Computed values

| compound | space group | system | method | remark | result |
|---|---|---|---|---|---|
| iridium | Fm-3m, no. 225 | stretched along [111], otherwise unconstrained | DFT (r2SCAN) | past the first instability in r2SCAN | transverse strain ε_[1-10] under an applied tensile strain of 10% -1.5 %; transverse strain ε_[1-10] under an applied tensile strain of 12.5% -1.8 %; transverse strain ε_[1-10] under an applied tensile strain of 15% -2.2 %; transverse strain ε_[1-10] under an applied tensile strain of 17.5% -2.5 %; transverse strain ε_[1-10] under an applied tensile strain of 20% -2.8 %; transverse strain ε_[1-10] under an applied tensile strain of 22.5% -3.1 % |
| aluminum nitride | P6_3mc, no. 186 | ordered alloy formed by replacing 1 out of every 6 Al atoms with B, hexagonal wurtzite, P31m-symmetric Al5BN6 cell with no net charge, stretched along [0001], free of lateral and shear stress | DFT (r2SCAN) | - | ε_trans (⊥ load, ⊥ [2-1-10]) at ε_axial = +1% -0.2 %; ε_trans (⊥ load, ⊥ [2-1-10]) at ε_axial = +2.5% -0.4 %; ε_trans (⊥ load, ⊥ [2-1-10]) at ε_axial = +5% -0.8 %; ε_trans (⊥ load, ⊥ [2-1-10]) at ε_axial = +6.2% -1.0 %; ε_trans (⊥ load, ⊥ [2-1-10]) at ε_axial = +7.5% -1.1 %; ε_trans (⊥ load, ⊥ [2-1-10]) at ε_axial = +8.1% -1.2 % |
| WSi2 | I4/mmm | C11b structure, in compression along [100], other stresses relaxed | DFT (r2SCAN) | past the first instability in r2SCAN | transverse strain perpendicular to the loading direction and to [010] at 12% compressive strain 2.5 %; transverse strain perpendicular to the loading direction and to [010] at 14% compressive strain 3.3 %; transverse strain perpendicular to the loading direction and to [010] at 14.5% compressive strain 3.5 % |
| SiC | P63mc | 4H polytype, in tension along [10-10], other stresses relaxed | DFT (r2SCAN) | - | ε_trans (⊥ load, ⊥ [-12-10]) at ε_axial = +1% -0.1 %; ε_trans (⊥ load, ⊥ [-12-10]) at ε_axial = +2.5% -0.2 %; ε_trans (⊥ load, ⊥ [-12-10]) at ε_axial = +5% -0.4 %; ε_trans (⊥ load, ⊥ [-12-10]) at ε_axial = +7.5% -0.6 %; ε_trans (⊥ load, ⊥ [-12-10]) at ε_axial = +10% -0.8 %; ε_trans (⊥ load, ⊥ [-12-10]) at ε_axial = +12.5% -0.9 % |
| silicon dioxide | P3_121, no. 152 | low-quartz structure, tension ∥ [10-10], all other σ_ij = 0 | DFT (r2SCAN) | - | transverse strain ε_[-12-10] under an applied tensile strain of 12.5% -2.1 %; transverse strain ε_[-12-10] under an applied tensile strain of 15% -2.5 %; transverse strain ε_[-12-10] under an applied tensile strain of 17.5% -2.8 %; transverse strain ε_[-12-10] under an applied tensile strain of 20% -3.0 %; transverse strain ε_[-12-10] under an applied tensile strain of 22.5% -3.2 %; transverse strain ε_[-12-10] under an applied tensile strain of 25% -3.4 % |
| tantalum mononitride | Fm-3m, no. 225 | stretched along [111], otherwise unconstrained | DFT (r2SCAN) | in r2SCAN the structure is unstable, or nearly so, even before it's strained | ε_trans (⊥ load, ⊥ [1-10]) at ε_axial = +15% -5.6 %; ε_trans (⊥ load, ⊥ [1-10]) at ε_axial = +17.5% -6.2 %; ε_trans (⊥ load, ⊥ [1-10]) at ε_axial = +20% -6.7 %; ε_trans (⊥ load, ⊥ [1-10]) at ε_axial = +22.5% -7.1 %; ε_trans (⊥ load, ⊥ [1-10]) at ε_axial = +25% -7.4 %; ε_trans (⊥ load, ⊥ [1-10]) at ε_axial = +27.5% -7.6 % |
| Ti | P63/mmc | in tension along [0001], other stresses relaxed | DFT (r2SCAN) | in r2SCAN the structure is unstable, or nearly so, even before it's strained | transverse strain ε_[2-1-10] under an applied tensile strain of 1% -0.3 %; transverse strain ε_[2-1-10] under an applied tensile strain of 2.5% -0.7 %; transverse strain ε_[2-1-10] under an applied tensile strain of 5% -1.2 %; transverse strain ε_[2-1-10] under an applied tensile strain of 7.5% -1.8 %; transverse strain ε_[2-1-10] under an applied tensile strain of 10% -2.5 %; transverse strain ε_[2-1-10] under an applied tensile strain of 12.5% -3.1 % |
| cerium(IV) oxide | Fm-3m, no. 225 | fluorite lattice, pulled along [111], free to deform laterally and in shear | DFT (r2SCAN) | - | ε_trans (⊥ load, ⊥ [1-10]) at ε_axial = +15% -3.8 %; ε_trans (⊥ load, ⊥ [1-10]) at ε_axial = +17.5% -4.1 %; ε_trans (⊥ load, ⊥ [1-10]) at ε_axial = +20% -4.4 % |
| gallium(III) nitride | P6_3mc, no. 186 | ordered alloy formed by replacing 1 out of every 4 Ga atoms with In, wurtzite, charge-neutral Ga3InN4 supercell, space group P3m1, In occupying entire (0001) planes, uniaxial tension along [0001], other stress components relaxed | DFT (r2SCAN) | - | ε_trans (⊥ load, ⊥ [2-1-10]) at ε_axial = +14% -1.6 %; ε_trans (⊥ load, ⊥ [2-1-10]) at ε_axial = +14.6% -1.6 %; ε_trans (⊥ load, ⊥ [2-1-10]) at ε_axial = +15% -1.6 %; ε_trans (⊥ load, ⊥ [2-1-10]) at ε_axial = +15.6% -1.5 %; ε_trans (⊥ load, ⊥ [2-1-10]) at ε_axial = +16.2% -1.5 %; ε_trans (⊥ load, ⊥ [2-1-10]) at ε_axial = +17.5% -1.2 % |
| tantalum metal | Im-3m, no. 229 | stretched along [111], otherwise unconstrained | DFT (r2SCAN) | - | transverse strain ε_[1-10] under an applied tensile strain of 1% -0.3 %; transverse strain ε_[1-10] under an applied tensile strain of 2.5% -0.8 %; transverse strain ε_[1-10] under an applied tensile strain of 5% -1.6 %; transverse strain ε_[1-10] under an applied tensile strain of 7.5% -2.4 %; transverse strain ε_[1-10] under an applied tensile strain of 8.8% -2.9 % |
| silicon | Fd-3m, no. 227 | [100] compression with full transverse and shear relaxation | DFT (r2SCAN) | - | transverse strain perpendicular to the loading direction and to [010] at 12% compressive strain 4.0 %; transverse strain perpendicular to the loading direction and to [010] at 14% compressive strain 4.8 %; transverse strain perpendicular to the loading direction and to [010] at 16% compressive strain 5.7 %; transverse strain perpendicular to the loading direction and to [010] at 18% compressive strain 6.5 %; transverse strain perpendicular to the loading direction and to [010] at 20% compressive strain 7.4 %; transverse strain perpendicular to the loading direction and to [010] at 22% compressive strain 8.3 % |
| tungsten | Im-3m, no. 229 | [111] compression with full transverse and shear relaxation | DFT (r2SCAN) | - | lateral strain ε_lat parallel to [1-10] at 0.8% axial shortening 0.2 %; lateral strain ε_lat parallel to [1-10] at 2% axial shortening 0.6 %; lateral strain ε_lat parallel to [1-10] at 4% axial shortening 1.2 %; lateral strain ε_lat parallel to [1-10] at 6% axial shortening 1.8 %; lateral strain ε_lat parallel to [1-10] at 8% axial shortening 2.3 %; lateral strain ε_lat parallel to [1-10] at 10% axial shortening 2.9 % |